Computed values

With r2SCAN meta-GGA, we obtain for Lu4AsS3 (I4/mmm) a wavelength (dip in reflectance) of 490 nm and a reflectance (dip in reflectance) of 10 %. Calculations on tetragonal NiPdAs (P4/nmm) with r2SCAN meta-GGA yield an interband ε2 (0.5 eV) of 80, an interband ε2 (0.75 eV) of 29, an interband ε2 (1 eV) of 19, an interband ε2 (1.25 eV) of 16, an interband ε2 (1.5 eV) of 13 and an interband ε2 (2 eV) of 14.